Simulation summary

GGA-PBE predicts that C3 La1 N1 Th3 (space group Pm-3m) has a volume per atom of 18.9 Å^3/atom.
r²SCAN gives Au1 Li2 (space group I4/mcm) a density ρ of 6.54 g/cm^3, an E_coh of 2.63 eV/atom and a D(EF) of 0.28 per eV per atom.
r²SCAN, for the best-conducting or the mean polarisation gives A15 Nb3Pt (space group Pm-3n) a lowest plasmon energy for the electric field along the most conductive direction or averaged over directions of 13.95 eV.
r²SCAN+rVV10 gives Hg1 S3 Zn2 (space group Cmc2_1) a density ρ of 5.59 g/cm^3, a formation energy with respect to competing phases of 17 meV atom⁻¹ and an E_coh of 2.94 eV/atom.